How well do first-principles methods describe Gd2Al (Pnma)?

Density. Measurements give 7.116 g/cm³ (X-ray density). Calculations give 6.99 g/cm³ with DFT (r2SCAN).